We ran PBE+D3(BJ) on In2AlGaTe4 (space group P3m1) and found that its mean electron mass is 0.48 m_e.